compound & symmetry & system & theory & remark & result \\
\hline
O2Tb2Te & I4/mmm, tetragonal & - & r²SCAN with the gap of HSE06, with independent particles & - & Im(ñ) of the film at 248 nm 1.47; n (film, λ = 248 nm) 2.93 \\
indium aluminum arsenide In3AlAs4 & P-43m, cubic & - & r2SCAN meta-GGA & - & r2SCAN high-frequency relative permittivity 10.96 \\
GeHf3O8 & I-42m, tetragonal & - & a photodiode's simulation (drift-diffusion, with HSE06's gap and AMSET on r²SCAN's bands) & for evenly absorbed light, since the calculation absorbs none & saturation photocurrent per unit area 1188.3 A/cm² \\
gadolinium indium oxide Gd3InO6 & R-3, rhombohedral & - & HSE06 hybrid DFT & - & calculated lowest direct bandgap 5.25 eV \\
Li4Fe(As3O9)2·4H2O & P-1, triclinic & - & r²SCAN+U & - & phonon mean free path at 50% cumulative lattice thermal conductivity at room temperature (BTE, r2SCAN+U) 7.8 nm; r2SCAN+U BTE 4ph share of heat-carrying phonon scattering at room temperature 19.9 % \\
cadmium tin selenide Cd2SnSe4 & I-4, tetragonal & - & Boltzmann equation in r²SCAN+rVV10 & - & wave-like tunneling fraction of the lattice thermal conductivity at room temperature from the Boltzmann transport equation with r2SCAN 1.89 %; lattice thermal conductivity anisotropy ratio κ_max/κ_min at room temperature (BTE, r2SCAN) 1.50; worst-direction phonon thermal conductivity k_ph at room temperature (Boltzmann transport, r2SCAN) 2.46 W m-1 K-1; mean relative spectral width of the phonon modes at room temperature from Boltzmann transport theory at the r²SCAN level 1.23 %; isotropically averaged lattice contribution to the thermal conductivity at room temperature (vdW-corrected r2SCAN) 3.28 W m-1 K-1 \\
intermetallic Lu3Au3Bi4 & I-43d, cubic & - & HSE06 hybrid DFT & - & formation energy per atom -0.64 eV atom⁻¹ \\
ullmannite-type IrSbSe & - & (100)-oriented surface & r²SCAN+rVV10 & - & ionisation energy 5.13 eV \\
Zr2Se3S3 & Pm & - & r²SCAN+rVV10 & without LO-TO splitting & top zone-centre optical mode 528 cm⁻¹ \\
CuO6Sr2Te & I4/m, tetragonal & start: r²SCAN & spin-polarised G0W0 from r²SCAN (with r²SCAN+U's spin-orbit coupling added) & - & E_g (r²SCAN+G₀W₀+SOC) 2.38 eV; CBM spin splitting (G0W0+SOC, r²SCAN starting point) 0.00 eV; onset of unoccupied d states measured from the conduction band bottom (G0W0+SOC, r2SCAN starting point) 0.00 eV \\
intermetallic Co5Al6 & Immm, orthorhombic & (123)-oriented surface & r2SCAN meta-GGA & - & workfunction 4.76 eV \\
intermetallic Y5In3 & P6_3/mcm, hexagonal & - & r2SCAN meta-GGA & - & ρ 5.57 g/cm^3; formation energy ΔE_cp relative to the most competing phases 19 meV atom⁻¹; cohesive energy (E_coh) 4.02 eV atom⁻¹; total DOS at the Fermi energy 1.17 per eV per atom \\